Simulation summary

Calculations on intermetallic YPdSn₂ in #129 with r2SCAN yield a ΔHf of -0.7 eV atom⁻¹.

Calculations on intermetallic Ta₂WRh in #123 with r2SCAN yield a ΔHf of -0.3 eV atom⁻¹.

Calculations on Co₂Si₃P in #115 with r2SCAN yield a ΔHf of -0.4 eV atom⁻¹.

Calculations on intermetallic PdPt₂Zn₄ in #139 with r2SCAN yield a ΔHf of -0.5 eV atom⁻¹.

With r2SCAN, we obtain for intermetallic CuAu₄Ga in #65 a ΔHf of -0.1 eV atom⁻¹.

Calculations on Ba6Al5N in R-3c with r2SCAN yield a ΔHf of -0.4 eV atom⁻¹.

With r2SCAN+U, we obtain for K2LiNpBr6 in P21/c a ΔHf of -1.9 eV atom⁻¹.

With r2SCAN, we obtain for intermetallic Sr₂RhGa₂ in #12 a ΔHf of -0.6 eV atom⁻¹.

Calculations on intermetallic Pd₂AuSn₄ in #166 with r2SCAN yield a ΔHf of -0.3 eV atom⁻¹.

Calculations on intermetallic Ru₅Ir in #8 with r2SCAN yield a ΔHf of 0.0 eV atom⁻¹.

With r2SCAN, we obtain for La₂NiS (lanthanum nickel sulfide) in #63 a ΔHf of -1.3 eV atom⁻¹.

With r2SCAN+rVV10, we obtain for CsNaPbCl6 in P312 a ΔHf of -1.5 eV atom⁻¹.

Calculations on La₃SbS₅Cl₂ in #9 with r2SCAN+rVV10 yield a ΔHf of -2.1 eV atom⁻¹.

With r2SCAN, we obtain for Sc2TiPd9 in P4/mmm a ΔHf of -0.8 eV atom⁻¹.

With r2SCAN, we obtain for La2Mg17 in R-3m a ΔHf of -0.1 eV atom⁻¹.

Calculations on KCuCrF₆ (potassium copper chromium fluoride) in #62 with r2SCAN+U yield a ΔHf of -2.7 eV atom⁻¹.

Calculations on intermetallic TiCoPdSn in #216 with r2SCAN yield a ΔHf of -0.4 eV atom⁻¹.

Calculations on K₃LiCd₂F₉ (potassium lithium cadmium fluoride) in #164 with r2SCAN yield a ΔHf of -2.6 eV atom⁻¹.

With r2SCAN, we obtain for intermetallic YTaAl in #129 a ΔHf of -0.2 eV atom⁻¹.

With r2SCAN, we obtain for intermetallic FeCu₃ in #187 a ΔHf of 0.1 eV atom⁻¹.

With r2SCAN, we obtain for CaNi in Cmcm a ΔHf of -0.1 eV atom⁻¹.

With r2SCAN, we obtain for CsLaP₄O₁₂ in #4 a ΔHf of -2.7 eV atom⁻¹.

With r2SCAN+rVV10, we obtain for La₂CoSb₄ (lanthanum cobalt antimonide) in #115 a ΔHf of -0.9 eV atom⁻¹.

Calculations on intermetallic SrIn₄Ga in #63 with r2SCAN yield a ΔHf of -0.3 eV atom⁻¹.

With r2SCAN+U, we obtain for Ho₂CuGe₄O₁₂ in #2 a ΔHf of -2.4 eV atom⁻¹.

With r2SCAN+rVV10, we obtain for C₁₅H₁₂ClN₃O₄ in #9 a ΔHf of -0.1 eV atom⁻¹.

Calculations on C₁₀H₁₆Cu₃N₁₀Zn in #2 with r2SCAN+rVV10 yield a ΔHf of 0.0 eV atom⁻¹.

With r2SCAN, we obtain for Fe₁₄AlSi (iron aluminum silicide) in #123 a ΔHf of -0.1 eV atom⁻¹.

With r2SCAN, we obtain for LaY4S5 in Immm a ΔHf of -2.3 eV atom⁻¹.

With r2SCAN, we obtain for intermetallic Ba₂PdSn₂ in #12 a ΔHf of -0.8 eV atom⁻¹.

With r2SCAN+U+rVV10, we obtain for MnP₅O₁₅ in #11 a ΔHf of -2.1 eV atom⁻¹.

Calculations on intermetallic Pd₄Cu₃Ag₂ in #12 with r2SCAN yield a ΔHf of -0.1 eV atom⁻¹.